DFT results

compound, symmetry, system, method, remark, result
monoclinic Mo₃TaW₄, #6, -, EAM (force field), -, Voigt–Reuss–Hill shear modulus 115.8 GPa; Young's modulus E in the Hill approximation 302.7 GPa; Γ-point frequency of the computational cell's topmost phonon branch 304.7 cm⁻¹; WMo–WTa mixing energy (Ama2 endmembers as reference) -28.16 meV atom⁻¹; Poisson's ratio νH in the Hill approximation 0.307; longitudinal sound velocity vl (polycrystalline) 5.287 km/s
zirconia (ZrO₂), -, "(100)-oriented slab, approximately 8 Å thick", DFT-PBEsol, -, electron affinity 3.8 eV
HfZr3O8, Amm2, -, DFT-PBE, -, computed max. energy gap near EF 4.118 eV; computed E_gap (HOMO-LUMO) 4.118 eV
zinc-blende AlP, F-43m, "(110) surface, 11.6 Å film", DFT-PBE, doubtful: it includes the strain energy of another functional's geometry, surface energy 0.9 J m⁻²
orthorhombic Fe₃Mn₂, #69, -, PET-OMat-S (machine-learned potential), -, Voigt–Reuss–Hill shear modulus 75.52 GPa; Young's modulus E in the Hill approximation 199.1 GPa; Poisson's ratio νH in the Hill approximation 0.318; longitudinal sound velocity vl (polycrystalline) 5.867 km/s; S-wave velocity of the polycrystalline material 3.030 km/s; θD from elastic constants 451.4 K
CsCl-type FeV, -, "(110) surface plane, 8.0 Å thick", DFT-PBEsol, -, average nearest-neighbor distance 2.371 Å; distance between the top and bottom atomic planes of the slab 6.126 Å; minimum nearest-neighbour distance 2.278 Å
tetragonal ordered Zr₀.₅Ti₀.₅N, #123, "(110) surface plane, 8.8 Å thick", DFT (LDA), -, surface energy 1.7 J m⁻²
trigonal ordered Sn₀.₅Si₀.₅Pb, #156, -, PET-OMAD-S (machine-learned potential), -, K0 38 GPa
tetragonal CoNiSi₄, #141, "(110) surface plane, 7.6 Å thick", DFT-r2SCAN, doubtful: it includes the strain energy of another functional's geometry, surface energy 1.8 J m⁻²
monoclinic C₃Hf₂Ta, #12, "(100) surface plane, 6.8 Å thick", DFT-PBE, -, electron work function 3.7 eV
tetragonal Al₅Au₄Zn₃, #111, "neutral Oᵢ, 24-site supercell, all Δμ = 0 relative to the elemental phases", DFT-PBE, -, formation energy -2.1 eV
cubic Co₃NiSi₈, #221, "Ga_Si, 1-in-16 replacement", DFT-r2SCAN, -, substitution energy E_sub 0.6 eV
orthorhombic BrGePPb, #31, "2D sheet, 1 ML", rev-vdW-DF2, -, average nearest-neighbor distance 2.642 Å; z_max − z_min of the atomic positions 9.294 Å; lattice parameter a 3.869 Å; lattice parameter b 4.548 Å
rhombohedral Li₂NbO₆Ta, #146, "Ti_Nb, 1-in-4 replacement", DFT-PBEsol, -, substitution energy E_sub 1.9 eV
monoclinic Ge₂Mo₃Si₄, #12, -, PET-OMat-S (machine-learned potential), -, average volume per atom 14 Å3/atom
cubic chromium monosilicide (CrSi), #198, "(001) surface plane, 9.1 Å thick", DFT-PBEsol, doubtful, surface energy 2.5 J m⁻²